clean (100)-oriented TiN surface, reaction Ru(tmm)(CO)3 → Ru(tmm)(CO)2* + CO* (Ru(tmm)(CO)3 = tricarbonyl(trimethylenemethane)ruthenium) at a full inhibitor layer of dichlorodimethylsilane (bound by SiMe2Cl2 → SiC2H6Cl* + Cl*; 1.7 per nm²), 1.78 nm² cell by optB88-vdW//r²SCAN+rVV10 (remark: not checked against measurements) -> adsorbed-product state energy with respect to the isolated reactants -0.27 eV
a-HfO2 (6.7 OH/nm²), reaction [CHO2]* + Hf(NMe2)4 → NMe2* + [CHO2]Hf(NMe2)3* (Hf(NMe2)4 = tetrakis(dimethylamido)hafnium) at a full inhibitor layer of HCOOH (bound by HCOOH + OH* → CHO2* + H2O; 6.7 per nm²), less one molecule per cell,, 1.19 nm² cell by HSE06-D3(BJ)//r²SCAN+rVV10 (remark: not checked against measurements; one patch of a glass that a learned potential made) -> adsorbed-product state energy with respect to the isolated reactants -1.72 eV
alpha-cristobalite SiO2(101) with 4.9 surface hydroxyls per nm² present as single silanols, reaction O-H* + Ru(tmm)(CO)3 → O-Ru(CO)3(tmm·H)* (Ru(tmm)(CO)3 = tricarbonyl(trimethylenemethane)ruthenium), 1.63 nm² cell by r²SCAN+rVV10 -> product-state length of the newly formed H–C bond 1.08 Å, product-state length of the newly formed Ru–O bond 2.08 Å